Calculations on B1 titanium monocarbide with linear response in r²SCAN yield an electron-phonon coupling constant of 0.21.
Calculations on cubic Mg2Sc2O (#227) with linear response in PBEsol yield an electron-phonon coupling constant of 0.17.
With linear response in r²SCAN, we obtain for rhombohedral Mo3LiN4 (#160) an electron-phonon coupling constant of 0.62.
Calculations on Zr7TaN8 (Fm-3m) with linear response in r²SCAN yield an electron-phonon coupling constant of 1.12.
Calculations on cubic Zr3ON3 (#217) (spin-orbit: if heavy) with linear response in r²SCAN yield an electron-phonon coupling constant of 0.70.
Calculations on tetragonal InNb2Zr2 (#129) with linear response in PBEsol yield an electron-phonon coupling constant of 0.94.
With linear response in r²SCAN, we obtain for Zr2Mo2GeC3 (P63/mmc) an electron-phonon coupling constant of 2.64.
With linear response in r²SCAN, we obtain for Zr2O (Pnnm) an electron-phonon coupling constant of 0.32.
Calculations on hexagonal Be4Co3B2 (#189) (spin-orbit: if heavy) with linear response in r²SCAN yield an electron-phonon coupling constant of 0.29.
Calculations on rhombohedral Ti4ScN5 (#166) with linear response in r²SCAN yield an electron-phonon coupling constant of 0.67.
Calculations on orthorhombic Al2GaPr2Ge (#25) with linear response in r²SCAN yield an electron-phonon coupling constant of 0.39.
With linear response in PBEsol, we obtain for MgNbB4 (P6/mmm) an electron-phonon coupling constant of 0.50.